Calculated properties

amorphous InGaZnO4 of low density (5.53 g/cm³), O atom (bonded to 1 In, 2 Ga and 1 Zn; 2.90 Å from the defect) at interstitial H (charge +1; as a hydroxyl; nearest metals Ga at 2.3 Å, Zn at 2.4 Å, Zn at 2.5 Å, Zn at 2.5 Å and Ga at 2.9 Å)
functional: DFT (r2SCAN)
remark: such values missed their lab check; a learned potential made the glass
¹⁷O NMR quadrupolar coupling parameter C_Q: -2.20 MHz
quadrupolar asymmetry parameter η_Q: 0.50

H interstitial near the Ge(001) interface with HfO2, 3.9 Å into the Ge from interface 1, the upper (001) face of Ge against HfO2, bonded to 1 Ge at charge +1, bonded to 1 Ge at charge -1
functional: TASK
remark: one site in one model; a metastable level in HSE06; its depth differs with its charge; the same calculation in HSE06 missed its lab check
0/-1 trap level above the germanium valence band edge: 0.20 eV